{"formula": "Ni2CoGa intermetallic", "sg": "I4/mmm", "xc": "PBE", "mass per unit volume [g/cm^3]": 8.84, "E_hull (compound itself excluded from the hull) [meV atom⁻¹]": 68, "cohesion energy [eV atom⁻¹]": 4.48, "density of states at the Fermi level [per eV per atom]": 0.61}
{"formula": "lithium mercury oxide Li2HgO2", "sg": "R-3m", "xc": "r²SCAN", "mass per unit volume [g/cm^3]": 6.61, "E_hull (compound itself excluded from the hull) [meV atom⁻¹]": -80, "cohesion energy [eV atom⁻¹]": 3.29}
{"formula": "GeS", "sg": "R3m", "xc": "PBE", "mass per unit volume [g/cm^3]": 4.12, "cohesion energy [eV atom⁻¹]": 3.62, "experiment": "GeS (Pnma): cohesive energy 715 kJ/mol (heats of formation); GeS (amorphous): density 3.31 g/cm³ (freshly precipitated powder)"}
{"formula": "delta-Ni2Al3", "sg": "P-3m1", "xc": "PBE", "mass per unit volume [g/cm^3]": 4.74, "E_hull (compound itself excluded from the hull) [meV atom⁻¹]": -21, "cohesion energy [eV atom⁻¹]": 4.57, "density of states at the Fermi level [per eV per atom]": 0.27, "experiment": "density 4.787 g/cm³ (X-ray)"}
{"formula": "tantalum manganese phosphide TaMnP", "sg": "Pnma", "xc": "r²SCAN", "mass per unit volume [g/cm^3]": 11.16, "E_hull (compound itself excluded from the hull) [meV atom⁻¹]": -60, "cohesion energy [eV atom⁻¹]": 5.64, "density of states at the Fermi level [per eV per atom]": 0.49}
{"formula": "Fr4Sb2S5", "sg": "C2", "xc": "r2SCAN+rVV10", "mass per unit volume [g/cm^3]": 4.89, "E_hull (compound itself excluded from the hull) [meV atom⁻¹]": 15}
{"formula": "V3Ni5B12", "sg": "Pm", "xc": "r²SCAN", "mass per unit volume [g/cm^3]": 6.10, "E_hull (compound itself excluded from the hull) [meV atom⁻¹]": 49, "cohesion energy [eV atom⁻¹]": 6.00, "density of states at the Fermi level [per eV per atom]": 0.29}
{"formula": "lithium magnesium copper germanide LiMg2CuGe2", "sg": "P-4m2", "xc": "r²SCAN", "mass per unit volume [g/cm^3]": 4.39, "cohesion energy [eV atom⁻¹]": 3.01, "density of states at the Fermi level [per eV per atom]": 0.268}
{"formula": "praseodymium ruthenium boride PrRu2B2", "sg": "Fddd", "xc": "PBE", "mass per unit volume [g/cm^3]": 8.03, "E_hull (compound itself excluded from the hull) [meV atom⁻¹]": -64, "density of states at the Fermi level [per eV per atom]": 0.46}
{"formula": "Li4SmTl3", "sg": "Cc", "xc": "r²SCAN", "mass per unit volume [g/cm^3]": 7.72, "density of states at the Fermi level [per eV per atom]": 0.207}
{"formula": "Rb2HfOF4", "sg": "C2/m", "xc": "r2SCAN+rVV10", "mass per unit volume [g/cm^3]": 5.32, "E_hull (compound itself excluded from the hull) [meV atom⁻¹]": -26, "cohesion energy [eV atom⁻¹]": 5.43}
{"formula": "europium nickel arsenide EuNiAs", "sg": "P63/mmc", "xc": "r²SCAN", "mass per unit volume [g/cm^3]": 7.88, "E_hull (compound itself excluded from the hull) [meV atom⁻¹]": -19, "cohesion energy [eV atom⁻¹]": 4.21, "density of states at the Fermi level [per eV per atom]": 1.19}